Simulation summary

H-terminated Si(100)-(2×1) (one H per dimer atom), etch step (*Si)2(*SiH)SiF + HF(g) + H2O(g) → (*Si)2SiF2 + *SiH2 + H2O(g) (HF breaking the Si-Si dimer bond, with H2O as the proton's relay; biaxially strained by -2%), A_cell = 1.14 nm² | HSE06-D3(BJ)//r2SCAN+rVV10 (remark: its k-points omit Γ, so the gap may be too wide) | calculated gap of the thin slab with its surface states (before the step) 2.07 eV | highest occupied level of the slab (before the step, relative to vacuum) -5.50 eV | lowest unoccupied level of the slab (before the step, relative to vacuum) -3.44 eV | calculated gap of the thin slab with its surface states (at the transition state) 2.08 eV | calculated gap of the thin slab with its surface states (after the step, with any gaseous product gone) 2.09 eV | highest occupied level of the slab (after the step, with any gaseous product gone, relative to vacuum) -5.53 eV
a-Al₂O₃ with an OH site density of 7.2 sites/nm², MoO2Br2 adsorbed on a full inhibitor layer of (dimethylamino)trimethylsilane (bound by SiMe3(NMe2) + H* → SiC3H9* + C2H7N; 2.7 per nm²), less one molecule per cell,, 10 Pa gas pressure, 1.11 nm² cell | transition-state theory on r2SCAN+rVV10 (remark: not checked against measurements; one patch of a glass that a learned potential made; the slab has a lower form; with estimated vibrations) | log10 of the equilibrium fractional coverage by the intact molecule, ignoring reactions (400 °C) -2.7
GaN(101̄0) (clean surface), etch step *Ga + *NH2 + HCl(g) → *Ga-Cl + NH3(g) (HCl turning NH2 into NH3; once the site has reacted with 2 HCl), A_cell = 0.99 nm² | RPBE//r2SCAN+rVV10 (remark: not checked against measurements) | reaction energy (from the separated reactants to the separated products) 0.12 eV
adsorbed CH₂C(CH)N on Mo(111) | RPBE//rev-vdW-DF2 (remark: the same calculation in rev-vdW-DF2 missed its lab check) | formation energy (against CH4(g), NH3(g) and H2(g)) 3.50 eV
gas-phase reaction SiCl(CH3)3 + cyclo[OSiH2OSiH2OSiH2] → Si(CH3)3(OSiH2OSiH2OSiH2Cl), second reactant: a molecular model of a siloxane ring of three Si; surface modeled: silica | ωB97X-D3(BJ) | Si-Cl distance (reacting bond in the first reactant) 2.08 Å | Si-Cl Mayer bond order (reacting bond in the first reactant) 1.09 | Hirshfeld charge on the Si in the first reactant 0.39 e | Si-O distance (reacting bond in the second reactant) 1.64 Å | Si-O Mayer bond order (reacting bond in the second reactant) 1.11 | Hirshfeld charge on the Si at the reaction site in the second reactant 0.51 e
MgO (magnesium oxide) in #225, Nb substituting for Mg | r2SCAN with HSE06 band edges | zero phonon line (hole capture at charge +1) 3.68 eV | relaxation energy (hole capture at charge +1) 1.30 eV | mean phonon energy (hole capture at charge +1) 79 meV | lower bound on the Huang Rhys factor (hole capture at charge +1) 16.5 | classical barrier to nonradiative capture (hole capture at charge +1) 1.09 eV | emission width at 300 K (hole capture at charge +1) 0.79 eV
Nb(OEt)5 adsorbed on α-cristobalite SiO2(101) with 4.9 single silanols per nm², molecular adsorption, coverage 0.61 nm⁻² | ωB97M-V//r2SCAN+rVV10 (remark: the same calculation in r2SCAN+rVV10 missed its lab check; counts from the monomer, though the vapour can be largely dimers) | adsorption energy (negative if bound) -1.57 eV
underdense amorphous InGaZnO₄ of density 4.75 g/cm³, Zn atom (neighbours O at 1.78, 1.79 and 2.34 Å; nearest metal In at 2.96 Å; 2.69 Å from the defect) at an O vacancy (charge +1; the missing O was bonded to 2 In and 1 Zn; nearest metals In at 2.0 Å, In at 2.5 Å, Zn at 2.7 Å, Ga at 3.3 Å and In at 3.6 Å) | LAK on r2SCAN geometries (remark: a learned potential made the glass; this form is never the stable one in HSE06) | net s spin on the atom (in its PAW sphere) -0.009 electrons | net p spin on the atom (in its PAW sphere) 0.007 electrons | net d spin on the atom (in its PAW sphere) 0.028 electrons